* hydroxylated monoclinic ZrO$_{2}$($\bar{1}$11) slab carrying 2.3 terminal OH groups, 2.3 bridging OH groups and 2.3 H$_{2}$O molecules per square nanometer of surface, surface Zr atom (bonded to 6 O, and to N of the adsorbate; 1.9 Å below the adsorbate-free surface's top heavy atom) beside the adsorbed product of the step O-H* + Hf(NEtMe)4 → O-Hf(NEtMe)3* + HNEtMe, surface coverage 0.75 nm⁻²: r2SCAN on r2SCAN+rVV10 geometries (remark: the product may have lower forms) ground-state q$_{Bader}$(Zr) 2.65 e, final-state Bader charge of Zr, including the core-hole charge 2.65 e
* the reaction RhCl2* → RhCl* + Cl* on Rh(100): harmonic transition-state theory on RPBE//rev-vdW-DF2 log10 of the rate constant of the forward reaction in s⁻¹ at 200 °C 12.4, log10 of the rate constant of the forward reaction in s⁻¹ at 300 °C 12.5, log10 of the rate constant of the forward reaction in s⁻¹ at 400 °C 12.6, log10(k$_{rev}$/s⁻¹) at 300 °C, per site at unit coverages 7.7
* the reaction Ir(C2H4)2(Cp)* → Ir(cyclo[CCHCHCHCH])(C2H4)2* + H* on Ir(211): RPBE//rev-vdW-DF2 (remark: this method puts whole depositions too far uphill; an adsorbate's ring lies on the surface, and has nearly left its metal) reaction energy relative to isolated adsorbed species, without coadsorbate interactions -0.68 eV
* SiO$_{2}$ etching by aqueous OH⁻ plus N(CH$_{3}$)$_{4}$⁺ (cluster Si(OH)F$_{2}$-OSi(OH)$_{3}$, Si-O bond broken), associative mechanism, 3 additional explicit waters, preformed etchant complex at 1 mol/L: ωB97M-V/C-PCM//B3LYP-D4 (remark: this method missed its lab check; the change with temperature is unreliable) base-10 logarithm of the per-bond Eyring rate in s⁻¹ at 80 °C and a pre-associated etchant concentration of 1 mol L⁻¹ 2.5
* bare Ni(111) surface, C atom (in C5MoO5; bonded to O and Mo; one of 2 alike) of reacted Mo(CO)6 (split into C5MoO5 (on Ni) and CO (on Ni)), surface coverage 1.20 nm⁻²: r2SCAN on r2SCAN+rVV10 geometries (remark: other products may be lower) ground-state q$_{Bader}$(C) 0.95 e, final-state Bader charge of C, including the core-hole charge 0.29 e, ground-state spin moment localized on C 0.00 μ_B, C local magnetic moment (spin part, with core hole) -0.14 μ_B, number of electrons gained by the adsorbate on core-hole formation from Bader analysis, which overestimates the charge transfer 0.93
* gas-phase dissociative electron attachment e⁻ + Y(iPr)Cl2 → Y(iPr)Cl + Cl⁻: B2GP-PLYP-D3(BJ)//ωB97X-D3(BJ) (remark: not checked against measurements) thermochemical threshold E$_{th}$(0 K) 1.87 eV
* WO$_{3}$ cluster model WO$_{2}$(OH)-OWO$_{2}$OH in the intermediate state of its W–O bond-breaking reaction with Cl⁻ in water, 3 further explicit waters, etchant at 1 mol/L, a path on which the metal first binds the new group; at this point: with the bond whole and a new group other than water on the metal: ωB97M-V/SMD//B3LYP-D4 WBI(W–O_leaving) 0.78, IAO-derived charge of the tungsten center 2.01 e, IAO charge on the leaving O -0.84 e, W-Cl Wiberg bond order (new bond) 0.28
* Si$_{2}$H$_{6}$* → SiH$_{3}$SiH$_{2}$* + H* on Ru(10$\bar{1}$5) with 2.4 nm⁻² of preadsorbed N,N'-dimethylacetamidinate, 1.69 nm² cell, Me-amd: N,N'-dimethylacetamidinate: r2SCAN+rVV10//rev-vdW-DF2 (remark: not checked against measurements; an adsorbate has partly split; an adsorbed state may be short-lived; it may split as it lands) reaction energy relative to isolated adsorbed species, without coadsorbate interactions -0.57 eV
* Ni3Al (Pm-3m), randomly placed Al atoms on Ni sites, 2.9 per 100 lattice sites, or 4% of the Ni sites, begun with parallel moments, atoms at rest, averaged over directions: PBEsol + Kubo-Greenwood (remark: the extrapolation to zero broadening is over 20% unsure; spin-orbit coupling, which is left out, would probably raise it; any ferromagnetism of this host is weak, and may not be real) ρ$_{0}$↑ (↑ = spin parallel to the starting moments) 40 μΩ-cm, spin-resolved residual resistivity for spin opposite to the starting magnetization 57 μΩ-cm
* diamond cubic silicon (Fd$\bar{3}$m, No. 227), Mn$_{\mathrm{i}}$-Ga$_{\mathrm{Si}}$, charge +1, spin 5/2, about C3v symmetry, nucleus: Si with 4 Si at 2.34 to 2.36 Å, 4.86 Å from the atom with the most spin, mean of 3 alike: r2SCAN on HSE06 geometries (remark: the isotropic part lacks core polarization) Fermi-contact hyperfine coupling a for silicon-29 -4.85 MHz, silicon-29 dipolar hyperfine coupling constant (A∥ − A$_{iso}$)/2 -0.94 MHz
* α-quartz SiO$_{2}$(0001) surface with a coverage of 9.7 F per nm², etch step (*O)SiF3 + Cl(g) → *O• + SiClF3(g) (Cl• breaking the last Si-O back bond, from the Si side; once the site has reacted with 1 HF), 1.44 nm² supercell: transition-state theory on HSE06-D3(BJ)//r2SCAN+rVV10 with a CCSD(T) cluster correction (remark: this method missed its lab check on barriers; semilocal DFT tends to lower or remove radicals' barriers; without the halogen atom's spin-orbit coupling) log10 of the pseudo-first-order rate constant in s⁻¹ per free site, from the gas at 1 Torr and 25 °C -28.0, log10 of the pseudo-first-order rate constant in s⁻¹ per free site, from the gas at 1 Torr and 250 °C -14.2, log10 of the pseudo-first-order rate constant in s⁻¹ per free site, from the gas at 1 Torr and 600 °C -6.8
* hexagonal ZnO (zinc(II) oxide) (P6$_{3}$mc, No. 186), WZ phase, relaxed [2$\bar{1}$$\bar{1}$0] tensile test, constant P = −2 GPa, σ and ε referenced to the hydrostatic state: RPBE tensile Cauchy stress σ at a strain of 15% 14.4 GPa, tensile Cauchy stress σ at a strain of 17.5% 15.8 GPa, tensile Cauchy stress σ at a strain of 20% 16.8 GPa, tensile Cauchy stress σ at a strain of 22.5% 17.3 GPa, tensile Cauchy stress σ at a strain of 23.8% 17.4 GPa, tensile Cauchy stress σ at a strain of 25% 17.3 GPa
* hexagonal NbSi$_{2}$ (niobium disilicide) (P6$_{2}$22, No. 180), Li$_{\mathrm{Si}}$ defect, chemical-potential range limited by precipitation of the pure elements or by vacancies forming spontaneously, without other compounds as competing phases: optB86b-vdW on r2SCAN geometries (remark: not checked against measurements) defect formation energy of dissolved Li, Nb-rich chemical potentials, bulk Li reference 0.33 eV, defect formation energy of dissolved Li, Si-rich chemical potentials, bulk Li reference 1.13 eV
* hydroxylated monoclinic HfO2(001), with 7.6 bridging OH per nm², band of the bend of OH bonded to three Hf (mixed with the bend of OH bonded to two Hf; antisymmetric Hf-O stretch of O bonded to three Hf; the lower in wavenumber of 2 such; one mode per cell) at the reacting site after the step O-H* + HfCl4 → O-HfCl3* + HCl, 1.1 nm² cell: r2SCAN+rVV10 (remark: the product may have lower forms; less sure, as it couples to atoms that were held) contribution of the assigned motion to the band 26 %
* CH$_{3}$CH(CH$_{3}$)N* on Al-terminated Ni$_{2}$Al$_{3}$(10$\bar{1}$1): RPBE//rev-vdW-DF2 (remark: the same calculation in rev-vdW-DF2 missed its lab check) formation energy referenced to gas-phase CH$_{4}$, NH$_{3}$ and H$_{2}$ 1.94 eV
* additional Cl atom in a-Ru$_{37}$Ta$_{37}$N$_{26}$, in one cell, at the highest saddle of the easiest endless path, with nearby atoms Ru 2.25, Ru 2.26, Ru 2.33, Ru 2.37, Ru 2.44, Ta 2.47 Å away, without zero-point energy: RPBE on rescaled r2SCAN geometries (remark: not checked against measurements; an unconverged hop may be higher; for H in metallic glasses such barriers are mostly above the measured ones; a learned potential made the glass) E$_{a}$,perm (per atom, vs. Cl$_{2}$ gas) 3.78 eV